Simulation summary

r2SCAN+rVV10 predicts that a neutral Si atom on Ga's site in GaN(000-1):H (fractional H surface coverage 0.75, slab supercell with 1.05 nm² surface area per side) (remark: the polar slab has an unscreened field) has a mean length of the Si atom's bonds to the host (in the fourth atomic layer) of 1.78 Å and an average Si–host bond length for Si in the sixth atomic layer of 1.78 Å.
r2SCAN+rVV10 predicts that the reaction Si (adatom) + As (top layer) → Si (top layer) + As (adatom) (incorporation of an adatom) on clean 2×1 Si(001) with all top-layer sites occupied by arsenic (periodic surface cell, 2.36 nm²) has a mean adatom–host bond distance for silicon of 2.36 Å and a d_avg(Si–host) for the bonds of top-layer Si of 2.38 Å.